Within r²SCAN, an O atom (bonded to 3 In and 1 Ga; 2.62 Å from the defect) at interstitial H (charge -1; as H on metal; nearest metals Zn at 1.6 Å, Zn at 1.8 Å, In at 2.7 Å, In at 2.7 Å and Zn at 3.2 Å) in amorphous InGaZnO4 (remark: such values missed their lab check; a learned potential made the glass; usually not the lowest form at this charge; includes a lasting rearrangement of the glass) is found to have an electric quadrupole coupling constant C_Q of the O-17 nucleus of -2.89 MHz and a quadrupole asymmetry parameter η of 0.12.